Simulation summary

1. InCo$_2$Hf$_2$, (100) slab, ~7 Å thick, indexed on the ordered crystal's axes, outermost Co replaced by Ir: PBEsol+DMFT calculated VBM–CBM gap 0.00 eV
2. Ta3VCr2Co2 (I4mm): HSE06 calculated VBM–CBM gap 0.00 eV
3. (101) tetragonal AgNiPt$_4$ surface (P4/mmm), 8.0-Å-thick slab: HSE06 calculated VBM–CBM gap 0.00 eV
4. hexagonal Ag$_6$Y$_2$Ca (P6/mmm): optPBE-vdW calculated VBM–CBM gap 0.00 eV
5. Mg3PtPd, (001) film, about 9 Å thick ({110} on the underlying tetragonal axes): HSE06 calculated VBM–CBM gap 0.00 eV
6. (110) monoclinic Sc$_6$S$_5$ surface (C2/m), 10.3-Å-thick slab: HISS calculated VBM–CBM gap 0.00 eV
7. monoclinic FeNbSe$_2$ (P2$_1$/c), two-dimensional structure, 2 layers thick: r²SCAN calculated VBM–CBM gap 0.00 eV
8. orthorhombic CdNaAs (Pnma): GGA-PBEsol calculated VBM–CBM gap 0.00 eV
9. Al$_3$Ga$_2$Zr, (001) slab, film thickness ~12 Å, plane indexed on the ordered lattice: r²SCAN calculated VBM–CBM gap 0.00 eV
10. orthorhombic W$_2$Si (Fddd): HISS calculated VBM–CBM gap 0.00 eV
11. tetragonal ordered Cd$_{0.2}$Zn$_{0.8}$O (I-4): HSE06 calculated VBM–CBM gap 1.98 eV
12. La5SnTe4 (I4/m), (100) surface, 10.2 Å film: HSE03 calculated VBM–CBM gap 0.00 eV
13. Ti5Ir6Zn (Immm), (001) surface, 12.3 Å film: HSE06 calculated VBM–CBM gap 0.00 eV
14. orthorhombic Co$_3$Mn$_2$Ge (Cmmm): PBEsol+DMFT calculated VBM–CBM gap 0.00 eV
15. HfPd2Cu (I4/mmm): HSE06 calculated VBM–CBM gap 0.00 eV
16. (11-20) trigonal CoLa$_2$Ba surface (P-3m1), 8.1-Å-thick slab: r²SCAN calculated VBM–CBM gap 0.00 eV